DFT results

Task: estimate the LAK on r2SCAN geometries result for an O atom (neighbours Ga at 1.87 Å (which has 4 O), Zn at 2.02 Å (4 O), In at 2.24 Å (6 O), In at 2.50 Å (5 O); 3.08 Å from the defect) at interstitial H (charge -1; as H on metal; nearest metals Zn at 1.8 Å, In at 1.9 Å, Ga at 2.6 Å, Zn at 2.7 Å and Ga at 3.4 Å) in low-density a-InGaZnO<sub>4</sub> (ρ = 5.53 g/cm³) (remark: such values missed their lab check; a learned potential made the glass; usually not the lowest form at this charge).
Answer: nuclear quadrupole coupling constant C_Q of ¹⁷O 3.07 MHz and electric field gradient asymmetry parameter 0.20

Task: estimate the r2SCAN on r2SCAN+rVV10 geometries result for a C atom (in C10H10Hf; bonded to H, 2 C and Hf; one of 7 alike) of reacted HfCp2Me2 (split into C10H10Hf (on W) and 2 × CH3 (on W)) on bare (110)-oriented tungsten surface (0.88 nm⁻² coverage) (remark: other products may be lower).
Answer: initial-state Bader charge of C (no core hole) -0.21 e, Bader atomic charge q(C) in the core-hole final state, hole charge counted -1.30 e, Bader electrons gained by the adsorbate upon core-hole creation (overestimates the charge transfer) 0.85 and spread of the C 1s initial-state shifts across like atoms (highest minus lowest) 0.47 eV

Q: What does PBEsol + dilute-defect thermodynamics with r2SCAN vibrations give for the v<sub>Al</sub> defect in Pt<sub>2</sub>Al<sub>3</sub> [No. 164] (site symmetry -3m., multiplicity 1) (remark: the same calculation in r2SCAN missed its lab check on diffusion in compounds)?
A: The log10 of the equilibrium defect concentration per lattice site at 400 °C in the stoichiometric crystal is -14.3, the log₁₀ of the thermal-equilibrium defect concentration per lattice site at 400 °C for an 0.2 at.% Al excess is -18.0 and the log₁₀ of the thermal-equilibrium defect concentration per lattice site at 400 °C for an 0.2 at.% Pt excess is -10.1.

Q: What does r2SCAN+rVV10 give for polar orthorhombic (Pca21) ZrO<sub>2</sub> with Mg on 3.12% of the cation sites and compensating vacancies on 1.56% of the O sites ((001) epitaxial film, biaxial strain of -3%, alloy modelled by one Zr<sub>31</sub>MgO<sub>63</sub> SQS, spatially uniform switching via a tetragonal structure) (remark: this method missed its lab check; real films switch at far lower fields)?
A: The ideal coercive field from the steepest point of the switching energy profile, forward is 9.2 MV/cm and the backward-switching intrinsic E<sub>c</sub>, from the steepest gradient of the energy–polarization path is 8.5 MV/cm.

Q: What does PBE0-D3(BJ) on r2SCAN+rVV10 geometries give for the reaction Ta-O + H2 → Ta-H + H-O of one molecule with one Ta-O bond in a-Ta<sub>2</sub>O<sub>5</sub> (bond selected as typical, Ta–O distance 2.05 Å, first shell of 6 O for the attacked Ta and 3 Ta for the leaving O, Ta–O–Ta angles involving the bond 108°, 124°) (remark: a learned potential made the glass)?
A: The computed electronic gap of the cell at k = 0 before the gas molecule enters is 5.52 eV and the computed Γ-point band gap of the supercell in the pre-reaction complex is 5.51 eV.

Q: What does r2SCAN+rVV10 give for the etch step (*Si)2(*SiH)SiH + F2(g) → (*Si)2(*SiH)SiF + HF(g) (F2 replacing H) on Si(100)-(2×1):H with one H on each dimer atom (in-plane supercell area: 1.18 nm2) (remark: this method missed its lab check on barriers; a lower path may exist; no saddle was found)?
A: The activation energy from the initial state is 0.00 eV and the overall activation energy with desorption included, taken as the largest climb from any state to a later one is 0.39 eV.

Q: What does rev-vdW-DF2//r2SCAN+rVV10 give for the reaction AsH3(g) → AsH2* + H* (dissociative adsorption; AsH2 goes to the Al atom and H to the As atom) at two bonded surface atoms (bare Al and bare As) on clean AlAs(110) (1.36 nm² cell) (remark: not checked against measurements)?
A: The adsorption energy before reaction, E(adsorbed) − E(separated) is -0.67 eV, the E<sub>rxn</sub> (product vs. separated reactants) is -0.21 eV and the reaction energy at the most stable site found, from separated reactants to product is -0.71 eV.

Task: estimate the DFT-LDA result for the Ruddlesden-Popper form of Sr<sub>2</sub>HfO<sub>4</sub> (P42/ncm phase, (001) film, biaxial strain of +2%) (remark: not checked against measurements).
Answer: computed energy gap 3.5 eV

Q: What does r2SCAN+rVV10 give for a free-standing (011) film of 8 cation layers cut from monoclinic (P21/c) ZrO2 (with 3 HCl taken up on each face per 38 Å² cell) (remark: not checked against measurements; sensitive to the arrangement of H; the k-mesh can miss a band edge)?
A: The electron affinity from the bulk CBM, averaged over both surfaces is 3.87 eV.

Task: estimate the HISS + one-dimensional multiphonon theory with HSE06 coupling result for the Hg<sub>Al</sub> defect in wurtzite aluminum nitride [No. 186] (total magnetic moment 2 μB for q = +1 and 1 μB for q = 0) (remark: from an extrapolated curve; other routes probably dominate; such values missed their lab check badly, and real capture can be far faster).
Answer: direct multiphonon hole capture cross-section at 300 K, charge state 0 1.8e-17 cm²

Q: What does LAK + Landauer transport give for C interstitial at an asymmetric CSL boundary in bcc Mo, Σ = 17, θ = 61.9°, boundary planes (1 -5 5)/(-7 -1 1) (site at rank 1 of 64 in descending stability according to a machine-learned interatomic potential, solute atoms per area 0.71 nm⁻²) (remark: the same calculation in r2SCAN missed its lab check on pure metals' clean boundaries)?
A: The change in specific resistance relative to the clean grain boundary is 0.061 fΩ m², the Sharvin-corrected specific resistance is 1.09 fΩ m², the 1 − T̄ for electrons incident from the (1 -5 5) grain (T̄ = mean transmission probability) is 54.5 %, the 1 − T̄ for electrons incident from the (-7 -1 1) grain (T̄ = mean transmission probability) is 57.1 % and the area-normalised Landauer conductance, G/A is 0.5141 ×10¹⁵ S/m².

Q: What does scalar-relativistic ωB97M-V give for the Na + Rb system (two neutral atoms in free space) (zero of energy at infinitely separated atoms, lowest electronic state obtained) (remark: not checked against measurements)?
A: The interaction energy ΔE<sub>int</sub> at 0.2 Å is 7811.3 eV, the interaction energy ΔE<sub>int</sub> at 0.25 Å is 4909.2 eV, the interaction energy ΔE<sub>int</sub> at 0.3 Å is 3215.9 eV, the interaction energy ΔE<sub>int</sub> at 0.35 Å is 2190.7 eV, the interaction energy ΔE<sub>int</sub> at 0.4 Å is 1551.4 eV and the interaction energy ΔE<sub>int</sub> at 0.45 Å is 1138.7 eV.

Q: What does PBE0-D3(BJ)/SMD//B3LYP-D4 give for the aqueous-phase reaction between CH<sub>3</sub>C(O)OOH and GeH<sub>2</sub>(SiH<sub>3</sub>)<sub>2</sub> forming CH<sub>3</sub>COOH and GeH(OH)(SiH<sub>3</sub>)<sub>2</sub> (un-ionized molecules at 1 M in pure water, without explicit solvation) (remark: checked against only a few measurements)?
A: The ΔG<sub>rxn</sub> at 25 °C is -342.7 kJ mol⁻¹.

Task: estimate the HSE06-D3//r2SCAN+rVV10 result for H<sub>2</sub>S on a free-standing MoS<sub>2</sub> monolayer (adsorbed without dissociation, 0.72/nm²) (remark: not checked against measurements).
Answer: ΔE<sub>ads</sub> (negative means binding) -0.25 eV

Q: What does r2SCAN+rVV10 give for antipolar orthorhombic (Pbca) HfO2 with W on 6.25% of the cation sites and compensating vacancies on 3.12% of the cation sites (stress-free, one quasi-random Hf29W2O64 cell)?
A: The effective CN of W is 6.1, the mean bond distance of W to its bonded neighbours is 1.967 angstrom, the effective CN of Hf is 6.8, the mean bond distance of Hf to its bonded neighbours is 2.129 angstrom, the effective CN of O is 3.3 and the mean bond distance of O to its bonded neighbours is 2.111 angstrom.

Task: estimate the r2SCAN+rVV10 result for the reaction Si-O + HCl → Si-Cl + H-O of one molecule with one Si-O bond in a-SiO<sub>2</sub> (attack on the Si of an SiO4 unit at one 1.62 Å bond chosen for a low saddle point, leaving O shared by 2 Si with a bridging angle of 128°) (remark: not checked against measurements; a learned potential made the glass).
Answer: ΔE(free molecule + empty glass → pre-reaction complex) -0.34 eV